compound  space group  system  functional  remark  result
Σ3 (110) twist grain boundary in rock-salt HfN  -  -  DFT (r2SCAN)  -  d_min(Hf-Hf) 3.08 Å; min. Hf–N distance, d_min 2.10 Å; d_min(N-N) 3.00 Å
single gas-phase pair of neutral Cl and Cs atoms  -  zero of energy at infinitely separated atoms, lowest electronic state obtained  scalar-relativistic ωB97M-V  not checked against measurements  pair potential V(r) at r = 2 Å 1.614 eV; pair potential V(r) at r = 2.2 Å -1.724 eV; pair potential V(r) at r = 2.4 Å -3.472 eV
amorphous phase of In-Ga-Zn-O with 10:1:1 cation stoichiometry  -  O atom (bonded to 3 In and 1 Ga; to 2 In and 1 Ga without the defect; 2.82 Å from the defect) at interstitial H (charge -1; as a hydroxyl; nearest metals Ga at 2.4 Å, In at 2.4 Å, Zn at 2.6 Å, In at 2.8 Å and In at 3.1 Å)  HSE06 on r²SCAN geometries  such values missed their lab check; a learned potential made the glass; metals trap two of the electrons, and in HSE06 such forms are almost never as stable as charge +1; includes a lasting rearrangement of the glass  ¹⁷O quadrupole coupling C_Q (eQV_zz/h) 2.88 MHz
NiSi  Pnma  Y on Si's site  PBEsol on r²SCAN geometries  not checked against measurements  E_sol(Y), μ_Y = E_bulk(Y), μ_Si = E_bulk(Si) 1.38 eV
vanadium disilicide  P6222  off-center F on the V site  RPBE + defect scattering theory  not checked against measurements; only the initial slope, as a whole at.% may add far less; another form has nearly the same energy  direction-averaged residual resistivity per atomic percent in the dilute limit 75.1 μΩ cm per at.%
aqueous [Fe(NH3)(OH)(H2O)4]²⁺ ion  -  octahedral coordination, spin sextet  B3LYP-D4/C-PCM with no outer waters  -  bond distance between Fe and the ammonia nitrogen 2.126 Å; Fe–O distance to the hydroxido ligand 1.832 Å; minimum Fe–O(H2O) bond distance 2.097 Å; Fe–H2O bond length (max) 2.180 Å
h-BN-like Al0.67Sc0.33N with 18.8% Ge and 6.25% compensating vacancies on the cation sublattice, constrained to be planar  -  zero external stress, random alloy modelled by one Al20Sc16Ge9N48 SQS  DFT (PBEsol)  not checked against measurements  lattice constant a 3.447 Å; cell parameter c 4.326 Å
the aqueous conversion of [Sn(C3H4N2)(H2O)3]²⁺ (distorted seesaw, singlet, ligand bound by 1 ring N, protonated at ring N) to [Sn(C3H4N2)(H2O)5]²⁺ (pentagonal pyramidal, singlet, ligand bound by 1 ring N, protonated at ring N)  -  balanced by liquid water; ligand, in any protonation state: imidazole  r²SCAN-D4/SMD//B3LYP-D4 with no outer waters  not checked against measurements  standard free energy change ΔG° at 25 °C 12.8 kJ mol⁻¹
MgZnO2  Pmc21  Hf on Zn's site, an ordered alloy, with the pure elements as reservoirs  r²SCAN with HSE06 band edges  not checked against measurements  ΔHf (EF = E_VBM + Eg/2) -5.12 eV; equilibrium charge state for a mid-gap Fermi level 2 e
Pt(CH3)(ads) → Pt(ads) + CH3(ads) on PtSi(011) (Si termination, axis order b < a < c)  -  -  harmonic transition-state theory on rev-vdW-DF2  this method missed its lab check on barriers; the barrier may be too low, as DFT didn't follow the whole path; an earlier saddle may be higher  200 °C forward rate constant, log10(k/s⁻¹) 8.0; 300 °C forward rate constant, log10(k/s⁻¹) 8.7; 400 °C forward rate constant, log10(k/s⁻¹) 9.1; log10 of the reverse reaction rate per site in s⁻¹ at unit coverages and 300 °C 4.8
amorphous SiO2 with 4.1 OH per nm²  -  methoxo(methyl)bis(methylcyclopentadienyl)hafnium adsorbed on a full inhibitor layer of acetic acid (bound by AcOH + OH* → C2H3O2* + H2O; 3.4 per nm²), less one molecule per cell,, 1.45 nm² cell  transition-state theory on optB88-vdW//r²SCAN+rVV10  not checked against measurements; one patch of a glass that a learned potential made; the slab has a lower form; with estimated vibrations  activation energy of non-dissociative desorption at 250 °C (Arrhenius) 1.22 eV; base-10 logarithm of the rate constant for desorption of the intact molecule in s⁻¹ at 150 °C 4.2; base-10 logarithm of the rate constant for desorption of the intact molecule in s⁻¹ at 250 °C 7.0; base-10 logarithm of the rate constant for desorption of the intact molecule in s⁻¹ at 350 °C 8.8
underdense amorphous InGaZnO4 of density 5.53 g/cm³  -  Ga atom (bonded to 4 O at 1.82 to 1.86 Å), quenched, defect-free, sample ID 3  LAK on r²SCAN geometries  such values missed their lab check; a learned potential made the glass  ⁷¹Ga quadrupole coupling constant (C_Q) 22.0 MHz
gas-phase reaction Al(iPr-amd)3 + H2O → Al(OH)(iPr-amd)2 + HiPr-amd  -  iPr-amd: N,N'-diisopropylacetamidinato  ωB97M(2)//PBE0-D3(BJ)  not checked against measurements  molar enthalpy of reaction, Δ_rH_m, at 298 K -2.3 kJ mol⁻¹
the aqueous cleavage of the Si-N bond of Si(OH)3-NH2 (a cluster model of silicon nitride) by F⁻ with NH4⁺  -  3 further explicit waters, etchant at 1 mol/L, its parts already together, associative path  r²SCAN-D4/SMD//B3LYP-D4  this method missed its lab check; the change with temperature is unreliable; ωB97M-V's Si-N barriers are far below those from measured etch rates  base-10 logarithm of the per-bond Eyring rate in s⁻¹ at 80 °C and a pre-associated etchant concentration of 1 mol L⁻¹ 6.8
N-decorated O vacancy near the interface of amorphous HfO2 on amorphous In2O3  -  within non-crystalline HfO2, 5.4 Å from interface no. 1  DFT (r2SCAN)  one site in one model; a nearby site is lower; a lower state of another sort isn't counted; a lower structure may be missing; not checked against measurements  energy released on binding a free N atom, with the Fermi level at the conduction-band minimum of amorphous In2O3 3.23 eV
BLuNi4  P6/mmm  -  r²SCAN + spin-orbit coupling  not checked against measurements  ρλ along the a axis at constant λ 22.8 ×10⁻¹⁶ Ω m²; ρ₀λ product along c (constant mean free path approximation) 8.94 ×10⁻¹⁶ Ω m²; ρλ averaged over directions at constant λ 15.0 ×10⁻¹⁶ Ω m²